When Ti2Al3Ir3 in R-3m, no. 166 is calculated with HSE, the lowest ω_opt(Γ) (< 0 if imaginary) is 84.21 cm⁻¹.
We ran PBEsol+D3(BJ) on CH6BF4N3 in R3m, no. 160 (remark: without LO-TO splitting) and found that its highest optical phonon frequency at Γ is 3453 cm⁻¹.